crystal	case	method	remark	result
amorphous GaZnO_x (Ga/Zn = 5/1)	O atom (bonded to 3 Ga; 2.72 Å from the defect) at an O vacancy holding one H (charge -1; as H on metal; the missing O was bonded to 3 Ga; nearest metals Ga at 1.5 Å, Ga at 1.5 Å, Ga at 1.8 Å, Ga at 3.3 Å and Ga at 3.5 Å)	LAK on r2SCAN geometries	such values missed their lab check; a learned potential made the glass; metals trap two of the electrons	nuclear quadrupole coupling constant C_Q of ¹⁷O 5.30 MHz
amorphous indium gallium zinc oxide with an atomic ratio of In:Ga:Zn = 2:3:1	O atom (bonded to 2 In and 1 Ga at 1.83 to 2.18 Å), defect-free, quenched sample 5	LAK on r2SCAN geometries	such values missed their lab check; a learned potential made the glass	nuclear quadrupole coupling constant C_Q of ¹⁷O 3.78 MHz
amorphous InZnO_x (In/Zn = 1/5)	O atom (bonded to 3 Zn; to 4 Zn without the defect; 2.99 Å from the defect) at an O vacancy holding one H (charge -1; as H on metal; the missing O was bonded to 4 Zn; nearest metals Zn at 1.9 Å, Zn at 1.9 Å, Zn at 2.0 Å, Zn at 2.5 Å and In at 3.0 Å)	HSE06 on r2SCAN geometries	such values missed their lab check; a learned potential made the glass; it may ionize in a larger cell; metals trap two of the electrons, and in HSE06 such forms are almost never as stable as charge +1	nuclear quadrupole coupling constant C_Q of ¹⁷O 2.03 MHz
amorphous InGaO_x (In/Ga = 3/1)	O atom (bonded to 3 In and 1 Ga; 2.73 Å from the defect) at an O vacancy (charge +2; the missing O was bonded to 3 In and 1 Ga; nearest metals In at 2.2 Å, Ga at 2.2 Å, In at 2.3 Å, In at 2.5 Å and In at 3.3 Å)	r2SCAN meta-GGA	such values missed their lab check; a learned potential made the glass; the structure isn't a minimum in HSE06	nuclear quadrupole coupling constant C_Q of ¹⁷O 2.13 MHz; EFG tensor asymmetry 0.43
amorphous GaZnO_x (Ga/Zn = 1/2)	O atom (bonded to 3 Ga; 3.81 Å from the defect) at interstitial H (charge -1; as a hydroxyl; nearest metals Ga at 2.5 Å, Zn at 2.6 Å, Zn at 2.7 Å, Zn at 2.8 Å and Ga at 2.8 Å)	HSE06 on r2SCAN geometries	such values missed their lab check; a learned potential made the glass; metals trap two of the electrons, and in HSE06 such forms are almost never as stable as charge +1	nuclear quadrupole coupling constant C_Q of ¹⁷O 6.09 MHz
amorphous form of In2O3	O atom (bonded to 4 In at 2.07 to 2.23 Å), defect-free, quenched sample 6	r2SCAN with semicore states	such values missed their lab check; a learned potential made the glass	nuclear quadrupole coupling constant C_Q of ¹⁷O -3.14 MHz
amorphous indium gallium zinc oxide with an atomic ratio of In:Ga:Zn = 1:1:2	O atom (neighbours Zn at 1.92 Å (which has 4 O), Zn at 1.96 Å (3 O), Zn at 1.98 Å (3 O), In at 2.20 Å (5 O); 2.82 Å from the defect) at an O vacancy holding two H (charge 0; as two H on metals; the missing O was bonded to 1 Ga and 2 Zn; nearest metals Ga at 1.9 Å, Zn at 1.9 Å, Zn at 2.1 Å, Zn at 3.1 Å and Ga at 3.3 Å)	r2SCAN meta-GGA	such values missed their lab check; a learned potential made the glass	nuclear quadrupole coupling constant C_Q of ¹⁷O -2.78 MHz; EFG tensor asymmetry 0.46
amorphous InZnO_x (In/Zn = 1/3)	O atom (bonded to 4 In at 2.11 to 2.51 Å), defect-free, quenched sample 6	r2SCAN with semicore states	such values missed their lab check; a learned potential made the glass	nuclear quadrupole coupling constant C_Q of ¹⁷O 1.97 MHz